[DFT-LDA] rhombohedral KLaO2 (space group R-3m, rhombohedral), +3.6% biaxial strain in the (10-10) plane (remark: without LO-TO splitting): highest phonon wavenumber at q = 0 (without LO–TO splitting) = 410 cm^-1
[PBE+D3(BJ)] tetragonal PbZnO2 (space group P4/nmm, tetragonal), +3% biaxial strain in the (001) plane, other dimensions held (remark: without LO-TO splitting): highest phonon wavenumber at q = 0 (without LO–TO splitting) = 432 cm^-1
[r²SCAN] cubic Co2P (space group Fm-3m, cubic), +2.25% biaxial strain in the (001) plane (remark: without LO-TO splitting): highest phonon wavenumber at q = 0 (without LO–TO splitting) = 392 cm^-1
[PBE+D3] wurtzite BeO (space group P63mc) (remark: without LO-TO splitting): highest phonon wavenumber at q = 0 (without LO–TO splitting) = 872 cm^-1; vs experimental value: highest zone-centre phonon 1097 cm⁻¹ (bromellite, Raman)
[MACE-MPA-0+D3(BJ) (machine-learned potential)] tetragonal BiOBr (space group P4/nmm, tetragonal), -0.75% uniaxial strain along [100] (remark: without LO-TO splitting): highest phonon wavenumber at q = 0 (without LO–TO splitting) = 475 cm^-1
[AM05] KGeI2Br (space group P4/mmm) (remark: without LO-TO splitting): highest phonon wavenumber at q = 0 (without LO–TO splitting) = 74 cm^-1
[PET-OMAD-S (machine-learned potential)] orthorhombic Li4Cl3Br (space group Cmmm, orthorhombic), -2% uniaxial strain along [100] (remark: without LO-TO splitting): highest phonon wavenumber at q = 0 (without LO–TO splitting) = 415 cm^-1
[PET-OMat-S (machine-learned potential)] tetragonal Sr2IrVO6 (space group I4/m, tetragonal) (remark: without LO-TO splitting): highest phonon wavenumber at q = 0 (without LO–TO splitting) = 636 cm^-1
[PET-MAD-S 1.6 (machine-learned potential)] Ge7Si3 (space group R3m) (remark: without LO-TO splitting): highest phonon wavenumber at q = 0 (without LO–TO splitting) = 477 cm^-1
[r²SCAN] rhombohedral Ba2LaTaO6 (space group R-3, rhombohedral), +4.5% biaxial strain in the (0001) plane, other dimensions held (remark: without LO-TO splitting): highest phonon wavenumber at q = 0 (without LO–TO splitting) = 712 cm^-1
[r²SCAN] hexagonal SrGa2 (space group P6/mmm, hexagonal), +1.6% uniaxial strain along [1-100], other dimensions held (remark: without LO-TO splitting): highest phonon wavenumber at q = 0 (without LO–TO splitting) = 217 cm^-1
[r²SCAN] NiPS3, sheet, +4.5% biaxial strain in its plane (remark: doubtful; without LO-TO splitting): highest phonon wavenumber at q = 0 (without LO–TO splitting) = 540 cm^-1